First-principles data

According to DFT (PBE), Bi$_{4}$P$_{4}$Te$_{3}$S$_{3}$ (P2/m) (remark: doubtful: it includes the strain energy of another functional's geometry) has an energy of mixing ΔE$_{mix}$ (reference states: Bi$_{2}$P$_{2}$Te$_{3}$ and Bi$_{2}$P$_{2}$S$_{3}$, both in space group R-3m) of -9.377 meV per atom.